Q: What does rVV10 give for Pt3NiO8 (R-3m)?
A: The lowest optical phonon at the zone centre (negative if imaginary) is 127.8 cm⁻¹.

Q: What does SevenNet-l3i5+D3(BJ) (machine-learned potential) give for monoclinic InSbS₃ (C2/m)?
A: The lowest optical phonon at the zone centre (negative if imaginary) is 23.50 cm⁻¹.

Task: estimate the DFT (PBEsol) result for tetragonal La₃Ti₂N₆ (I4/mmm).
Answer: lowest optical phonon at the zone centre (negative if imaginary) 86.57 cm⁻¹